Within PBE, Al1 Ga1 In1 P3 (space group Cm) is found to have an enthalpy of formation of -0.42 eV atom⁻¹.
zinc-blende AlN was studied in PET-MAD-S 1.6 (machine-learned potential), where its enthalpy of formation equals -1.63 eV atom⁻¹. When AlN (hexagonal, P63mc) is measured, the formation enthalpy is -318 kJ/mol (298 K).
Within SevenNet-l3i5 (machine-learned potential), Sr2AgO4 (space group I4/mmm) is found to have an enthalpy of formation of -1.56 eV atom⁻¹.
Al1 In2 O6 Sc1 (space group R3) was studied in SCAN (remark: doubtful: it includes the strain energy of another functional's geometry), where its enthalpy of formation equals -2.70 eV atom⁻¹.
Ga4Al2P5N (space group C2) was studied in PET-OMAD-S+D3(BJ) (machine-learned potential), where its enthalpy of formation equals -0.45 eV atom⁻¹.
As3 Hg1 Na1 Sb1 Sc3 (space group R3m) was studied in vdW-DF-C09 (remark: doubtful: it includes the strain energy of another functional's geometry), where its enthalpy of formation equals -0.46 eV atom⁻¹.
Within LDA, C1 N5 Zr6 (space group C2/m) is found to have an enthalpy of formation of -2.00 eV atom⁻¹.
Within r2SCAN, ordered InTe$_{0.5}$Se$_{0.5}$ (space group P4/mmm) is found to have an enthalpy of formation of -0.45 eV atom⁻¹.
Ba1 Ge1 O3 (space group P2$_{1}$2$_{1}$2$_{1}$) was studied in LAK (remark: doubtful: it includes the strain energy of another functional's geometry), where its enthalpy of formation equals -2.58 eV atom⁻¹.
ordered PbCd$_{1.5}$Hg$_{0.5}$SeTe$_{2}$ (space group Cm) was studied in PET-MAD-S 1.6 (machine-learned potential), where its enthalpy of formation equals -0.50 eV atom⁻¹.
Within PBE+D3(BJ), Sb2SSeTe (space group R3m) is found to have an enthalpy of formation of -0.25 eV atom⁻¹.
Within SevenNet-l3i5 (machine-learned potential), Cd1 Mg2 O6 Zn3 (space group Cm) is found to have an enthalpy of formation of -1.75 eV atom⁻¹.
Al1 Ga4 S12 Sc3 (space group R3) was studied in PBE, where its enthalpy of formation equals -1.04 eV atom⁻¹.
In2 N6 Sc3 Y1 (space group C2/m) was studied in MACE-MPA-0 (machine-learned potential), where its enthalpy of formation equals -1.13 eV atom⁻¹.
Within PET-MAD-S 1.6 (machine-learned potential), ordered Cs$_{0.75}$K$_{0.25}$Cl (space group Pm$\bar{3}$m) is found to have an enthalpy of formation of -2.23 eV atom⁻¹.
Within PBE, ordered Zn$_{0.5}$Cd$_{0.5}$O (space group P4/mmm) is found to have an enthalpy of formation of -1.05 eV atom⁻¹.